Q: What does rSCAN give for the (110) facet of orthorhombic Al3 N2 P1 (space group No. 36) (15.1 Å thick film)?
A: The electron affinity is 3.15 eV.

Task: estimate the SevenNet-l3i5 (machine-learned potential) result for tetragonal strontium cobalt nickel arsenide (SrCoNiAs2) (space group No. 119).
Answer: lowest Γ-point phonon frequency excluding acoustic modes (imaginary reported as negative) 50.66 cm^-1

Q: What does LDA give for orthorhombic Co-Cu compound Co4Cu (space group No. 71)?
A: The formation energy from the elements is 0.08 eV per atom.

Task: estimate the r2SCAN result for the (110) facet of monoclinic calcium titanium manganese oxide (Ca2Ti2MnO8) (space group No. 12) (15.6 Å thick film).
Answer: maximum local spin moment 2.503 μ_B

Task: estimate the HSEsol result for N replacing O in cubic barium zirconate (doped with 16.7% nitrogen).
Answer: calculated largest energy gap near the Fermi level 1.968 eV, calculated HOMO-LUMO energy gap ΔE_HL 0.000 eV, total spin moment m_s of the cell 1 μ_B and maximum local spin moment 0.614 μ_B
Measurements on undoped BaZrO3 (cubic perovskite, Pm-3m) find a band gap of 5.3 eV.

Task: estimate the PBEsol result for the neutral Nb vacancy in hexagonal tantalum niobium nitride (TaNbN2) (space group No. 187) (36-atom host supercell).
Answer: average outward displacement of the defect's nearest neighbors 0.104 Å and maximum change in position of a host atom 0.156 Å

Q: What does LDA give for a neutral O interstitial defect in zinc-blende gallium phosphide (32-atom host supercell)?
A: The calculated largest energy gap near the Fermi level is 1.276 eV and the calculated HOMO-LUMO energy gap ΔE_HL is 1.276 eV.
Experiment gives undoped GaP (F-43m) a band gap of 2.26 eV (approximate).

Q: What does HSE06@PBE give for the (110) surface of zinc-blende GaN (space group F-43m) (9.7 Å film)?
A: The ionization potential (IP) is 6.65 eV.
Experimentally, GaN (P63mc) has an ionisation energy of 7.5 eV (p-type; sum of electron affinity and band gap).

Task: estimate the HSEsol result for a 2D sheet of rhombohedral Bi1 Ge1 Sb1 Te4 (space group No. 160) (N = 2 layers).
Answer: calculated direct gap E_g,dir 0.747 eV
Experimentally, bulk Bi1 Ge1 Sb1 Te4 (trigonal, R-3m) has a band gap of 0.2 eV.

Q: What does PBEsol give for the (010) facet of orthorhombic Be1 Cd2 S1 Se2 (space group No. 44) (12.3 Å thick film) (remark: doubtful: it includes the strain energy of another functional's geometry)?
A: The surface energy per unit area is 0.39 J/m^2.

Task: estimate the SCAN result for the (110) surface of NbN (space group I41md) (7.1 Å film).
Answer: electron affinity 2.60 eV

Q: What does SevenNet-0+D3(BJ) (machine-learned potential) give for cubic magnesium cadmium indium oxide (MgCdIn4O8) (space group No. 216)?
A: The K_0 is 131 GPa.

Q: What does LDA give for the (001) facet of MnP-type nickel germanide (11.7 Å thick film)?
A: The work function φ is 4.54 eV.

Q: What does LDA give for Sb replacing Nb in monoclinic hafnium niobium sulfide (HfNbS4) (space group No. 10) (1 out of 4) (remark: doubtful: it includes the strain energy of another functional's geometry)?
A: The ΔE_sub is 2.67 eV.

Q: What does HSE06@PBE give for the neutral O self-interstitial in rhombohedral Al3 N1 O3 (space group No. 166) (28-atom host supercell)?
A: The calculated largest energy gap near the Fermi level is 4.135 eV and the calculated HOMO-LUMO energy gap ΔE_HL is 4.135 eV.

Q: What does PBE give for a neutral Sn-on-S antisite (site 1 of 3) in TaSn2S6 (space group P-3m1) (36-atom cell, from the pure elements) (remark: doubtful: it includes the strain energy of another functional's geometry)?
A: The defect formation energy is 1.90 eV.

Task: estimate the PBE result for the (110) facet of B2 nickel monoaluminide (space group No. 221) (12.3 Å thick film).
Answer: surface energy per unit area 1.59 J/m^2

Q: What does r2SCAN+rVV10 give for a (111) thin film of Y-In compound YIn3 (about 10 Å thick, with aluminum in place of the outermost indium) (remark: doubtful)?
A: The N(E) within ~0.2 eV of E_F is 0.565 states/eV per atom.

Task: estimate the optB86b-vdW result for monoclinic As2 Br2 Ti1 Zr1 (space group No. 10).
Answer: calculated energy gap 0.00 eV

Task: estimate the LDA result for hexagonal Rb-K-Ba compound RbKBa6 (space group No. 187).
Answer: formation energy from the elements 0.19 eV per atom

Q: What does PET-OMAD-S (machine-learned potential) give for the (110) surface of CuAlTe2 (space group I-42d) (4.3 Å film)?
A: The surface energy per unit area is 0.35 J/m^2.

Task: estimate the LDA result for the (11-20) surface of Zn4S3Se (space group P3m1) (5.7 Å film).
Answer: average nearest-neighbor distance ⟨d_NN⟩ 2.261 Å, film thickness measured between the outermost atomic centers 4.290 Å and minimum atomic pair distance r_min 2.217 Å

Q: What does PBEsol give for the (100) facet of tetragonal Y-Mn-Al compound YMnAl (space group No. 129) (10.5 Å thick film)?
A: The work function φ is 3.68 eV.

Q: What does PBEsol give for a neutral Cu vacancy in CuRh2Se4 (space group I41/amd) (28-atom cell)?
A: The N(E) within ~0.4 eV of E_F is 0.500 states/eV per atom.